First-principles data

According to ωB97X, cadmium bismuth lead oxide (CdBi₂PbO₆) (R3, #146) has a calculated VBM–CBM gap of 7.67 eV.

According to hybrid DFT (HSE06), silver titanium fluoride (Ag₃TiF₇) (R3m, #160) (+2% uniaxial deformation along [112̄0], cell otherwise fixed) has a calculated minimum direct energy gap of 3.482 eV.

According to HSEsol, Pt3Au2Cu (P-3m1) has an average volume per atom of 15.0 A^3/atom.

According to MS-B86bl, vanadium palladium silicide (V₆PdSi) (Pm3̄, #200) has an average volume per atom of 13.3 A^3/atom.

According to optB88-vdW+SOC, Ag2 Ca4 Co1 Cu1 N2 (I4/mmm, #139) has a density of states within about 0.2 eV of the Fermi energy of 0.488 states/eV per atom, a largest local spin magnetic moment μ_spin of 1.243 Bohr magnetons and a highest atom-resolved orbital moment m_L in absolute value of 0.052 Bohr magnetons.

At the PET-MAD-S 1.6+D3(BJ) (machine-learned potential) level, zinc aluminum tin nitride (ZnAl₂SnN₄) (Pm, #6) shows a frequency of the lowest Γ-point optical mode (negative values denote imaginary frequencies) of 119.6 cm⁻¹.

At the PET-OMAD-S (machine-learned potential) level, indium gallium aluminum arsenide (In₂Ga₂AlAs₅) (I4̄m2, #119) shows a G_H of 29.79 GPa, an E_Hill of 76.65 GPa, a stiffness matrix element C11 of 107.7 GPa, a stiffness matrix element C12 of 25.06 GPa, a stiffness matrix element C13 of 46.50 GPa and a stiffness matrix element C33 of 86.95 GPa.

According to vdW-DF3-opt1, Cd1 Ge1 Na2 S4 (I4̄2m, #121) has an electron band mass of 0.49 m_e.

According to DFT (r2SCAN), Ca2 S1 Se1 (R3̄m, #166) has a maximum zone-centre vibrational frequency of the computational cell of 267.5 cm⁻¹.

According to DFT-PBEsol, KRbO (P4/nmm) has an average volume per atom of 23.4 A^3/atom.

According to SevenNet-0 (machine-learned potential), magnesium ruthenium oxide (MgRuO₄) (Pnc2, #30) (+1.6% biaxial strain parallel to (001), zero out-of-plane strain) (remark: without LO-TO splitting) has a highest-frequency Γ mode without LO–TO splitting of 649 cm⁻¹.

According to DFT (r2SCAN), Mn₂B (dimanganese boride) (I4/mcm, #140) has a frequency of the lowest Γ-point optical mode (negative values denote imaginary frequencies) of 230.3 cm⁻¹.

At the hybrid DFT (HSE06) level, potassium platinum selenide (KPt₂Se₃) (R3̄m, #166) shows a calculated VBM–CBM gap of 1.62 eV.

At the hybrid DFT (HSE06) level, As2 Cs2 Ga2 O1 (C2/m, #12) shows an average volume per atom of 27.0 A^3/atom.

According to DFT (r2SCAN), calcium aluminum silicide (Ca₂AlSi₃) (Imm2, #44) has a density of states within about 0.2 eV of the Fermi energy of 0.288 states/eV per atom, an isotropically averaged Drude plasma energy of 4.185 eV and a bulk resistivity × MFP, directional mean of 20.16 10⁻¹⁶ Ω m².

According to DFT (r2SCAN), intermetallic ZrNiZnAl (P3̄m1, #164) (fixed ZrNiAuAl cell) has a mean NN distance of 2.584 Å and a Zn-site bond length averaged over the 11 nearest neighbours of 2.828 Å.

At the rVV10 level, TiSnSe4 (C2/m) (+1.2% biaxial strain in the (100) plane) shows a density of states within about 0.2 eV of the Fermi energy of 0.406 states/eV per atom, a strain-induced change in total energy of 1.745 meV atom⁻¹ and an average of the two in-plane principal stresses (tension taken as positive) of 0.944 GPa.

At the B3LYP level, Br2 Cd2 Cl4 Cs1 K1 (I4/mmm, #139) shows a calculated VBM–CBM gap of 2.75 eV.

According to optB86b-vdW, palladium hafnium selenide (Pd₃HfSe₅) (R3, #146) (remark: doubtful: it includes the strain energy of another functional's geometry) has an enthalpy of formation of -0.40 eV per atom.

At the DFT (LDA) level, HfO2 (Pca21) (-4.5% uniaxial strain along [001], other dimensions held) shows a calculated VBM–CBM gap of 4.33 eV. In the lab, unstrained HfO2 (phase not stated) shows a band gap of 5.65 eV (indirect).

At the hybrid DFT (HSE06) level, B6 Si1 (R3̄m, #166) shows a maximum zone-centre vibrational frequency of the computational cell of 1015 cm⁻¹.

At the DFT (r2SCAN) level, Fe2Co4NiPtB4 (Amm2) shows a density of states within about 0.4 eV of the Fermi energy of 0.543 states/eV per atom, a spin polarization near E_F of -55.42 %, a maximum zone-centre vibrational frequency of the computational cell of 544.7 cm⁻¹ and a largest local spin magnetic moment μ_spin of 2.830 Bohr magnetons.

At the mBJ level, WO₃ (tungstic oxide) (Pm3̄m, #221) (+3.6% biaxial strain parallel to (111), zero out-of-plane strain) shows a calculated minimum direct energy gap of 2.554 eV. Experiment gives unstrained WO3 (P21/c) a smallest direct gap of 3.5 eV (direct optical gap, photoelectrochemical).

At the PET-MAD-S 1.6 (machine-learned potential) level, Bi1 Ga2 Rh4 Sb1 V4 (I4̄, #82) shows a G_H of 41.75 GPa, an E_Hill of 114.7 GPa, a stiffness matrix element C11 of 202.8 GPa, a stiffness matrix element C12 of 124.6 GPa, a stiffness matrix element C13 of 125.1 GPa and a stiffness matrix element C33 of 211.0 GPa.